Simulation summary

Calculations on the etch reaction CaF2(s) + 2 Hacac(g) → Ca(acac)2(g) + 2 HF(g) of bulk CaF2 in Fm-3m with r²SCAN+rVV10 yield an overall reaction energy per removed atom of 3.45 eV. With r²SCAN+rVV10, we obtain for the reaction Al* + 3 F* + 2 HBr(g) → Al vacancy + AlFBr2(g) + 2 HF(g) at a top Al atom (originally bonded to 3 F and 3 O) on fluorinated α-Al2O3(0001) with 10.2 F/nm² (restructured surface, 1.37 nm² supercell) (remark: this method missed its lab check on which materials etch; the starting site has a lower form; the surface has many rebuilt forms, and lower ones may exist) an overall reaction energy per removed atom of 5.17 eV. Calculations on the reaction Hf* + 4 F* + 2 CH3COOH(g) → Hf vacancy + HfF2(CH3COO)2(g) + 2 HF(g) at a top Hf atom (originally bonded to already come out onto the surface, 6.3 Å from its site, and has 6 F) on fluorinated monoclinic HfO2(-111), with 18.3 F per nm² (in a rebuilt form of the surface, 1.31 nm² cell) with r²SCAN+rVV10 (remark: this method missed its lab check on which materials etch; the surface has many rebuilt forms, and lower ones may exist; the surface is metastable, as it has a lower form) yield an overall reaction energy per removed atom of 2.92 eV. Calculations on the reaction Zn* + 2 HCl(g) + N2H4(g) → Zn vacancy holding 2 H + ZnCl2(N2H4)(g) at a top Zn atom (originally bonded to 3 O) on clean wurtzite ZnO(10-10) surface (1.34 nm^2 surface supercell) with RPBE//r²SCAN+rVV10 (remark: not checked against measurements) yield an overall reaction energy per removed atom of -2.27 eV. Calculations on the reaction Hf* + 4 F* + HBr(g) → Hf vacancy + HfF3Br(g) + HF(g) at a top Hf atom (originally bonded to 6 F) on amorphous-phase HfOF2 (1.39 nm^2 surface supercell) with ωB97M-V//r²SCAN+rVV10 (remark: r2SCAN+rVV10 missed its lab check on which materials etch; one site of one small amorphous model) yield an overall reaction energy per removed atom of 3.24 eV. Calculations on the etch reaction HfF4(s) + 2 H(Me2amd)(g) → HfF2(Me2amd)2(g) + 2 HF(g) (Me2amd = N,N'-dimethylacetamidinate) of bulk HfF4 in C2/c with HSE06-D3(BJ)//r²SCAN+rVV10 (remark: only r2SCAN+rVV10 has a lab check's verdict) yield an overall reaction energy per removed atom of 2.91 eV. With RPBE//r²SCAN+rVV10, we obtain for the reaction La* + 3 Cl* + 3 CH4(g) → La vacancy + La(CH3)3(g) + 3 HCl(g) at a top La atom (originally bonded to 8 Cl) on LaCl3(10-10) surface (1.96 nm^2 surface supercell) (remark: r2SCAN+rVV10 missed its lab check on which materials etch) an overall reaction energy per removed atom of 10.26 eV. With r²SCAN+rVV10, we obtain for the etch reaction InF3(s) + H(Me2amd)(g) → InF2(Me2amd)(g) + HF(g) (Me2amd = N,N'-dimethylacetamidinate) of bulk solid InF3 in R-3c an overall reaction energy per removed atom of 2.90 eV. Calculations on the reaction La* + 3 F* + 2 pyridine(g) → La vacancy + LaF3(py)2(g) (py = pyridine) at a top La atom (originally bonded to 9 F) on LaF3(0001) surface (1.33 nm^2 surface supercell) with HSE06-D3(BJ)//r²SCAN+rVV10 (remark: not checked against measurements) yield an overall reaction energy per removed atom of 3.91 eV. With ωB97M-V//r²SCAN+rVV10, we obtain for the reaction Mg* + 2 F* + 2 CO(g) → Mg vacancy + MgF2(CO)2(g) at a top Mg atom (originally bonded to 5 F) on MgF2(110) surface (1.58 nm^2 surface supercell) (remark: not checked against measurements) an overall reaction energy per removed atom of 5.18 eV. With rev-vdW-DF2//r²SCAN+rVV10, we obtain for the reaction Ni* + 2 Cl* + 2 CH3SH(g) → Ni vacancy + Ni(SCH3)2(g) + 2 HCl(g) at a top Ni atom (originally bonded to 5 Cl) on NiCl2(10-14) surface (1.44 nm^2 surface supercell) (remark: r2SCAN+rVV10 missed its lab check on which materials etch; another spin state is close in energy; its electronic state is in doubt) an overall reaction energy per removed atom of 3.39 eV. With r²SCAN+rVV10, we obtain for the reaction Ga* + 3 F* + 2 CH3OH(g) → Ga vacancy + GaF(OCH3)2(g) + 2 HF(g) at a top Ga atom (originally bonded to 5 F) on GaF3(01-12), fivefold site (2.01 nm^2 surface supercell) (remark: this method missed its lab check on which materials etch) an overall reaction energy per removed atom of 5.23 eV. Calculations on the etch reaction Ru(s) + 4 CO(g) → Ru(CO)4(g) of bulk Ru in P63/mmc with rev-vdW-DF2//r²SCAN+rVV10 (remark: only r2SCAN+rVV10 has a lab check's verdict) yield an overall reaction energy per removed atom of -1.98 eV. With ωB97M-V//r²SCAN+rVV10, we obtain for the reaction Zr* + 4 F* + 3 C2H6(g) → Zr vacancy + ZrF(C2H5)3(g) + 3 HF(g) at a top Zr atom (originally bonded to already come out onto the surface, 6.4 Å from its site, and has 6 F) on fluorinated monoclinic ZrO2(-111), with 18.0 F per nm² (in a rebuilt form of the surface, 1.33 nm² cell) (remark: r2SCAN+rVV10 missed its lab check on which materials etch; the surface has many rebuilt forms, and lower ones may exist; the surface is metastable, as it has a lower form) an overall reaction energy per removed atom of 10.05 eV. With RPBE//r²SCAN+rVV10, we obtain for the etch reaction YF3(s) + 2 pyridine(g) → YF3(py)2(g) (py = pyridine) of bulk YF3 in Pnma (remark: only r2SCAN+rVV10 has a lab check's verdict) an overall reaction energy per removed atom of 0.78 eV. Calculations on the reaction Hf* + 4 F* + SiH4(g) → Hf vacancy + HfHF3(g) + SiH3F(g) at a top Hf atom (originally bonded to 6 F) on amorphous-phase HfF4 (1.39 nm^2 surface supercell) with ωB97M-V//r²SCAN+rVV10 (remark: r2SCAN+rVV10 missed its lab check on which materials etch; one site of one small amorphous model) yield an overall reaction energy per removed atom of 3.95 eV.